Computed values

LDA predicts that CrIrGa [P3m1] (remark: doubtful) has a calculated band gap of 0.00 eV.
HSE gives orthorhombic CuNiO2 [Pmmm] (under uniaxial strain of +1% in the [010] direction) a calculated band gap of 0.00 eV. In experiments on CuNiO2 (phase not stated), the band gap is 2.4 eV (sol-gel film on p-Si).
LDA gives monoclinic Ge2Sb2Se5 [Cm] (under uniaxial strain of +0.5% in the [100] direction) (remark: doubtful: the gap is so narrow that the bands may be crossed or inverted) a calculated band gap of 0.06 eV.
r²SCAN predicts that cubic Cu4Al [P2_13] ((110) biaxial strain, ε = -2%) has a calculated band gap of 0.00 eV.
M08-HX predicts that triclinic GaSe2 [P1] (under uniaxial strain of +2.4% in the [100] direction) has a calculated band gap of 4.05 eV.
HSE predicts that orthorhombic SrCaY4O8 [Amm2] ((001) biaxial strain, ε = +2.4%) has a calculated band gap of 4.75 eV.
evGW0@PBEsol gives trigonal Sr2SnTe3 [P-3m1] a calculated band gap of 2.05 eV.
PBE0 gives Ba2TiSnO6 [P4/mmm] (on the lattice of Ba2ZrSnO6) a calculated band gap of 3.54 eV.
GGA-PBEsol predicts that hexagonal ScCuPb [P-62m] ((10-10) biaxial strain, ε = -1.6%) has a calculated band gap of 0.00 eV.
PBEsol+DMFT gives tetragonal Fe2PtAl3 [P4/mmm] (under uniaxial strain of +2% in the [100] direction) a calculated band gap of 0.00 eV.
WC predicts that trigonal Ag2InGaO4 [P-3m1] has a calculated band gap of 0.34 eV.
r²SCAN gives triclinic CuInSnTeSe3 [P1] (under uniaxial strain of +1.2% in the [010] direction) a calculated band gap of 0.57 eV.